Simulation summary

DFT (LDA) run on orthorhombic ordered Al2Zr0.5Ti0.5O5 [No. 38] (remark: doubtful: the cell and its end members may not have kept one structure) finished: Al2TiO5–Al2ZrO5 mixing energy (Cmcm endmembers as reference) = 3.445 meV/atom